DFT results

Calculations on the 8-formula-unit CaTiO3 perovskite supercell with 2 Na substituted for Ca and 2 Nb for Ti (one quasi-random cell, stress-free, space group P1) with r2SCAN+rVV10 (remark: not checked against measurements) yield an average Nb–ligand bond length of 1.971 Å, a shortest Nb bond length of 1.897 Å, an effective coordination number (ECN) of niobium of 5.8, a largest niobium shift from the ideal position of 0.10 Å and a largest oxygen shift from the ideal position of 0.54 Å. Calculations on interstitial Mn in diamond-cubic Ge (Fd-3m) (at the measured lattice, charge +2, spin 5/2, about Td symmetry, nucleus: Ge with 4 Ge at 2.44 to 2.45 Å, 4.71 Å from the atom with the most spin, mean of 12 alike) with hybrid DFT (HSE06) yield an atomic spin population (Voronoi partitioning) of 0.006 electrons, an atomic s spin population ρs (PAW sphere) of 0.001 electrons and a p-orbital spin population in the atom's PAW sphere of 0.002 electrons. With HSE06 ΔSCF on r2SCAN+rVV10 geometries, we obtain for an F atom (in ClF2; bonded to Cl) of reacted ClF3 (split into ClF2 (on O and Zn) and F (on Zn)) on clean wurtzite ZnO(10-10) (coverage 0.75 per nm²) (remark: its lab check passed, but had no case like this; other products may be lower; less sure, as electrons probably drifted into a level that the hole pulls down) a F 1s core-level binding energy (CLBE, from the surface's pre-adsorption vacuum level, aligned to one measured peak) of 690.42 eV. With PBE0-D3(BJ)/SMD//B3LYP-D4, we obtain for hydrolysis of the Si–O bond in the SiO2 cluster model Si(OSiH3)F2-OSiH3 by H2O in aqueous solution (no further explicit waters, etchant at 1 mol/L, direct path with no adduct) (remark: this method missed its lab check; the change with temperature is unreliable) a log10 of the Eyring rate constant per bond (s⁻¹) in pure water at 80 °C of -6.3 and a log10 of the Eyring rate constant per bond (s⁻¹) in pure water at 160 °C of -3.7.